First-principles data

crystal & case & functional & remark & result \\
\hline
gas-phase reaction Hf(NEt2)4 + NH3 → Hf(NH2)(NEt2)3 + HNEt2 & - & transition-state theory on ωB97M-V//PBE0-D3(BJ) & not checked against measurements; the barrier from the reactants' complex may be much higher & log10 of the rate per molecule in s⁻¹ under 100 Pa of the co-reactant (200 °C) -0.5; log10 of the rate per molecule in s⁻¹ under 100 Pa of the co-reactant (300 °C) -0.1; log10 of the rate per molecule in s⁻¹ under 100 Pa of the co-reactant (400 °C) 0.3 \\
gas-phase reaction In(OMe)3 + NH3 → In(NH2)(OMe)2 + MeOH & - & transition-state theory on ωB97M-V//PBE0-D3(BJ) & not checked against measurements; the saddle lies below the separated products; the reactants first form a complex; the barrier from the reactants' complex may be much higher; at the collision or kT/h limit & log10 of the rate per molecule in s⁻¹ under 100 Pa of the co-reactant (200 °C) 7.0 \\
gas-phase reaction AlBr3 + H2S → AlBr2(SH) + HBr & - & transition-state theory on ωB97M(2)//ωB97M-V & not checked against measurements; the saddle lies below the separated products; the barrier from the reactants' complex may be much higher & log10 of the rate per molecule in s⁻¹ under 100 Pa of the co-reactant (200 °C) 0.0; log10 of the rate per molecule in s⁻¹ under 100 Pa of the co-reactant (300 °C) 0.5; log10 of the rate per molecule in s⁻¹ under 100 Pa of the co-reactant (400 °C) 0.9 \\
gas-phase reaction Al(NEtMe)3 + NH3 → Al(NH2)(NEtMe)2 + HNEtMe & - & transition-state theory on PBE0-D3(BJ) & not checked against measurements; the saddle lies below the separated products; the reactants first form a complex; the barrier from the reactants' complex may be much higher & log10 of the rate per molecule in s⁻¹ under 100 Pa of the co-reactant (200 °C) 6.4; log10 of the rate per molecule in s⁻¹ under 100 Pa of the co-reactant (300 °C) 5.6; log10 of the rate per molecule in s⁻¹ under 100 Pa of the co-reactant (400 °C) 5.1 \\
gas-phase reaction TaBr5 + NH3 → TaBr4(NH2) + HBr & - & transition-state theory on ωB97M-V//PBE0-D3(BJ) & not checked against measurements; the barrier from the reactants' complex may be much higher & log10 of the rate per molecule in s⁻¹ under 100 Pa of the co-reactant (200 °C) -1.0; log10 of the rate per molecule in s⁻¹ under 100 Pa of the co-reactant (300 °C) -0.4; log10 of the rate per molecule in s⁻¹ under 100 Pa of the co-reactant (400 °C) 0.0 \\
gas-phase reaction SnMe4 + H2S → SnMe3(SH) + CH4 & - & transition-state theory on ωB97M-V//PBE0-D3(BJ) & not checked against measurements; the barrier from the reactants' complex may be much higher & log10 of the rate per molecule in s⁻¹ under 100 Pa of the co-reactant (200 °C) -13.7; log10 of the rate per molecule in s⁻¹ under 100 Pa of the co-reactant (300 °C) -10.6; log10 of the rate per molecule in s⁻¹ under 100 Pa of the co-reactant (400 °C) -8.5 \\
gas-phase reaction Al(OiPr)3 + H2O → Al(OH)(OiPr)2 + iPrOH & - & transition-state theory on CCSD(T)//PBE0-D3(BJ) & not checked against measurements; the saddle lies below the separated products; the reactants first form a complex; the barrier from the reactants' complex may be much higher & log10 of the rate per molecule in s⁻¹ under 100 Pa of the co-reactant (400 °C) 6.8 \\
gas-phase reaction SiH(NMe2)3 + HF → SiHF(NMe2)2 + HNMe2 & - & transition-state theory on ωB97M-V//PBE0-D3(BJ) & not checked against measurements; the barrier from the reactants' complex may be much higher & log10 of the rate per molecule in s⁻¹ under 100 Pa of the co-reactant (200 °C) 1.8; log10 of the rate per molecule in s⁻¹ under 100 Pa of the co-reactant (300 °C) 1.9; log10 of the rate per molecule in s⁻¹ under 100 Pa of the co-reactant (400 °C) 1.9 \\
the gas-phase reaction Co(MeCp)(cod) + H2 → CoH(cod) + MeCpH & cod: 1,5-cyclooctadiene & transition-state theory on r2SCAN-D4//PBE0-D3(BJ) & not checked against measurements; the saddle lies below the separated products; a ground state's spin is unsure; the products need a change of spin; oxidative addition wasn't searched & log10 of the rate per molecule in s⁻¹ under 100 Pa of the co-reactant (200 °C) -18.5; log10 of the rate per molecule in s⁻¹ under 100 Pa of the co-reactant (300 °C) -14.4; log10 of the rate per molecule in s⁻¹ under 100 Pa of the co-reactant (400 °C) -11.6 \\
gas-phase reaction Ta(NEtMe)5 + HF → TaF(NEtMe)4 + HNEtMe & - & transition-state theory on ωB97M-V//PBE0-D3(BJ) & not checked against measurements; the reactants first form a complex; the barrier from the reactants' complex may be much higher & log10 of the rate per molecule in s⁻¹ under 100 Pa of the co-reactant (200 °C) 3.4; log10 of the rate per molecule in s⁻¹ under 100 Pa of the co-reactant (300 °C) 3.1; log10 of the rate per molecule in s⁻¹ under 100 Pa of the co-reactant (400 °C) 2.9 \\
gas-phase reaction RuCl3 + SiH4 → RuHCl2 + SiH3Cl & - & transition-state theory on ωB97M(2)//PBE0-D3(BJ) & not checked against measurements; the reactants first form a complex; oxidative addition wasn't searched & log10 of the rate per molecule in s⁻¹ under 100 Pa of the co-reactant (200 °C) 4.4; log10 of the rate per molecule in s⁻¹ under 100 Pa of the co-reactant (300 °C) 4.1; log10 of the rate per molecule in s⁻¹ under 100 Pa of the co-reactant (400 °C) 3.9 \\
the gas-phase reaction SiH3Me + H2O → SiH2Me(OH) + H2 & - & transition-state theory on ωB97M-V//PBE0-D3(BJ) & not checked against measurements; the barrier from the reactants' complex may be much higher & log10 of the rate per molecule in s⁻¹ under 100 Pa of the co-reactant (200 °C) -13.4; log10 of the rate per molecule in s⁻¹ under 100 Pa of the co-reactant (300 °C) -10.5; log10 of the rate per molecule in s⁻¹ under 100 Pa of the co-reactant (400 °C) -8.4 \\
gas-phase reaction HfI4 + H2O → HfI3(OH) + HI & - & transition-state theory on PBE0-D3(BJ) & not checked against measurements; the barrier from the reactants' complex may be much higher & log10 of the rate per molecule in s⁻¹ under 100 Pa of the co-reactant (200 °C) 1.3; log10 of the rate per molecule in s⁻¹ under 100 Pa of the co-reactant (300 °C) 1.7; log10 of the rate per molecule in s⁻¹ under 100 Pa of the co-reactant (400 °C) 2.0 \\
gas-phase reaction SiMe2(OMe)2 + NH3 → SiMe2(NH2)(OMe) + MeOH & - & transition-state theory on PBE0-D3(BJ) & not checked against measurements; the barrier from the reactants' complex may be much higher & log10 of the rate per molecule in s⁻¹ under 100 Pa of the co-reactant (200 °C) -11.2; log10 of the rate per molecule in s⁻¹ under 100 Pa of the co-reactant (300 °C) -8.8; log10 of the rate per molecule in s⁻¹ under 100 Pa of the co-reactant (400 °C) -7.1 \\
gas-phase reaction Pt(acac)2 + H2 → PtH(acac) + Hacac & acac: acetylacetonato & transition-state theory on ωB97M-V//PBE0-D3(BJ) & not checked against measurements; the saddle lies below the separated products; oxidative addition wasn't searched & log10 of the rate per molecule in s⁻¹ under 100 Pa of the co-reactant (200 °C) -9.2; log10 of the rate per molecule in s⁻¹ under 100 Pa of the co-reactant (300 °C) -6.5; log10 of the rate per molecule in s⁻¹ under 100 Pa of the co-reactant (400 °C) -4.7 \\
gas-phase reaction Ni(MeCp)2 + H2O → Ni(MeCp)(OH) + MeCpH & - & transition-state theory on ωB97M-V//PBE0-D3(BJ) & not checked against measurements; the barrier from the reactants' complex may be much higher & log10 of the rate per molecule in s⁻¹ under 100 Pa of the co-reactant (200 °C) -8.9; log10 of the rate per molecule in s⁻¹ under 100 Pa of the co-reactant (300 °C) -6.9; log10 of the rate per molecule in s⁻¹ under 100 Pa of the co-reactant (400 °C) -5.5 \\
gas-phase reaction Zn(OEt)2 + NH3 → Zn(NH2)(OEt) + EtOH & - & transition-state theory on PBE0-D3(BJ) & not checked against measurements; the saddle lies below the separated products; the reactants first form a complex; the barrier from the reactants' complex may be much higher & log10 of the rate per molecule in s⁻¹ under 100 Pa of the co-reactant (200 °C) 3.5; log10 of the rate per molecule in s⁻¹ under 100 Pa of the co-reactant (300 °C) 3.3; log10 of the rate per molecule in s⁻¹ under 100 Pa of the co-reactant (400 °C) 3.2 \\
the gas-phase reaction Sn(NEtMe)4 + H2S → Sn(NEtMe)3(SH) + HNEtMe & - & transition-state theory on ωB97M-V//PBE0-D3(BJ) & not checked against measurements; the reactants first form a complex; the barrier from the reactants' complex may be much higher & log10 of the rate per molecule in s⁻¹ under 100 Pa of the co-reactant (200 °C) 1.8; log10 of the rate per molecule in s⁻¹ under 100 Pa of the co-reactant (300 °C) 1.8; log10 of the rate per molecule in s⁻¹ under 100 Pa of the co-reactant (400 °C) 1.8 \\
gas-phase reaction SiH3(NSi2H6) + H2O → SiH2(NSi2H6)(OH) + H2 & NSi2H6: disilylamido & transition-state theory on r2SCAN-D4//PBE0-D3(BJ) & not checked against measurements; the barrier from the reactants' complex may be much higher & log10 of the rate per molecule in s⁻¹ under 100 Pa of the co-reactant (200 °C) -10.6; log10 of the rate per molecule in s⁻¹ under 100 Pa of the co-reactant (300 °C) -8.4; log10 of the rate per molecule in s⁻¹ under 100 Pa of the co-reactant (400 °C) -6.8 \\
the gas-phase reaction SiMe(OMe)3 + HF → SiMeF(OMe)2 + MeOH & - & transition-state theory on ωB97M-V//PBE0-D3(BJ) & not checked against measurements; the barrier from the reactants' complex may be much higher & log10 of the rate per molecule in s⁻¹ under 100 Pa of the co-reactant (200 °C) -3.8; log10 of the rate per molecule in s⁻¹ under 100 Pa of the co-reactant (300 °C) -2.8; log10 of the rate per molecule in s⁻¹ under 100 Pa of the co-reactant (400 °C) -2.0 \\
gas-phase reaction Si(OiPr)4 + H2O → Si(OH)(OiPr)3 + iPrOH & - & transition-state theory on PBE0-D3(BJ) & not checked against measurements; the barrier from the reactants' complex may be much higher & log10 of the rate per molecule in s⁻¹ under 100 Pa of the co-reactant (200 °C) -8.2; log10 of the rate per molecule in s⁻¹ under 100 Pa of the co-reactant (300 °C) -6.4; log10 of the rate per molecule in s⁻¹ under 100 Pa of the co-reactant (400 °C) -5.2 \\
gas-phase reaction Zr(OEt)4 + HF → ZrF(OEt)3 + EtOH & - & transition-state theory on ωB97M(2)//PBE0-D3(BJ) & not checked against measurements; the reactants first form a complex; the barrier from the reactants' complex may be much higher & log10 of the rate per molecule in s⁻¹ under 100 Pa of the co-reactant (200 °C) 6.8; log10 of the rate per molecule in s⁻¹ under 100 Pa of the co-reactant (300 °C) 6.1; log10 of the rate per molecule in s⁻¹ under 100 Pa of the co-reactant (400 °C) 5.6 \\
gas-phase reaction Si(nPr)Cl3 + NH3 → Si(nPr)Cl2(NH2) + HCl & - & transition-state theory on ωB97M(2)//PBE0-D3(BJ) & not checked against measurements; the barrier from the reactants' complex may be much higher & log10 of the rate per molecule in s⁻¹ under 100 Pa of the co-reactant (200 °C) -4.4; log10 of the rate per molecule in s⁻¹ under 100 Pa of the co-reactant (300 °C) -3.3; log10 of the rate per molecule in s⁻¹ under 100 Pa of the co-reactant (400 °C) -2.5 \\
the gas-phase reaction AlEt3 + HF → AlEt2F + C2H6 & - & transition-state theory on ωB97M-V//PBE0-D3(BJ) & not checked against measurements; the reactants first form a complex; the barrier from the reactants' complex may be much higher & log10 of the rate per molecule in s⁻¹ under 100 Pa of the co-reactant (200 °C) 5.9; log10 of the rate per molecule in s⁻¹ under 100 Pa of the co-reactant (300 °C) 5.4; log10 of the rate per molecule in s⁻¹ under 100 Pa of the co-reactant (400 °C) 5.1 \\